{"compound": "amorphous Si3N4 with 4.3 NH2 and 4.3 NH per nm²", "system": "reaction N-H* + Ru(tmm)(CO)3 → N-Ru(CO)3(tmm·H)* (Ru(tmm)(CO)3 = tricarbonyl(trimethylenemethane)ruthenium) at a full inhibitor layer of CF3COOH (bound by CF3COOH + NH2* → C2O2F3* + NH3; 3.4 per nm²), 1.16 nm² cell, gas at 10 Pa", "method": "transition-state theory on optB88-vdW//r2SCAN+rVV10", "remark": "not checked against measurements; from a constrained structure, not a true saddle; its edge-sharing tetrahedra may be unusually reactive; one patch of a glass that a learned potential made; the slab has a lower form; the true top may be higher; with estimated vibrations", "decadic logarithm of the rate coefficient in s⁻¹ for reaction out of the adsorbed state at 250 °C": -6.9}
{"compound": "OH-terminated amorphous SiO2 (4.1 OH nm⁻²)", "system": "reaction O-H* + MoCl5 → O-MoCl4* + HCl at a full inhibitor layer of phenylphosphonic acid (bound by PhPO3H2 + OH* → PC6H6O3* + H2O; 3.4 per nm²), less one molecule per cell,, 1.45 nm² cell, gas at 10 Pa", "method": "transition-state theory on rev-vdW-DF2//r2SCAN+rVV10", "remark": "not checked against measurements; from a constrained structure, not a true saddle; one patch of a glass that a learned potential made; the slab has a lower form; with estimated vibrations", "decadic logarithm of the rate coefficient in s⁻¹ for reaction out of the adsorbed state at 400 °C": -4.5}
{"compound": "OH-terminated amorphous Al2O3 (7.2 OH nm⁻²)", "system": "reaction Mo(CO)6 → Mo(CO)5* + CO at a full inhibitor layer of aniline (bound by aniline + OH* → C6H6N* + H2O; 4.5 per nm²), 1.11 nm² cell, gas at 10 Pa", "method": "transition-state theory on ωB97M-V//r2SCAN+rVV10", "remark": "not checked against measurements; from a constrained structure, not a true saddle; one patch of a glass that a learned potential made; the slab has a lower form; with estimated vibrations", "decadic logarithm of the rate coefficient in s⁻¹ for reaction out of the adsorbed state at 250 °C": -61.6}